Computed values

Crystal & Case & Theory & Remark & ²⁷Al isotropic hyperfine coupling constant [MHz] & ²⁷Al dipolar hyperfine coupling b (A$_∥$ = a$_{iso}$ + 2b) [MHz] \\
\hline
2H-AlN & yttrium–lithium defect pair (YAl–LiAl), charge -1, spin 1/2, about Cs symmetry, nucleus: Al with 4 N at 1.87 to 1.90 Å, 3.09 Å from the atom with the most spin & DFT-HSE06 & the isotropic part lacks core polarization & 3.43 & 0.40 \\